At the DFT-r2SCAN level, the (010) face of MgGaF₅ (space group P1̄, No. 2) (remark: perhaps lowered by a distortion) shows a surface energy of 0.55 J/m².

According to r²SCAN+U, Ni₁₁NbO₈(BO₃)₄ (space group Pm, No. 6) (remark: the magnetic order is undecided) has a largest atomic moment of 1.71 μB, a magnetisation of 0.32 T, a size of the spin polarisation at Fermi level of 49 % and a lead of parallel spins over the best other order of -11 meV per magnetic atom.

According to DFT-HSE06, CuPt-ordered Ga₀.₅Al₀.₅As (temperature: 100) has a lattice thermal conductivity along c at 100 K by the Boltzmann equation in HSE06 of 178.80 W/(m K).

At the DFT-r2SCAN level, the (1̄11) face of ordered Hf₀.₂₅Zr₀.₇₅O₂ (space group P1, No. 1) shows a surface energy of 1.37 J/m².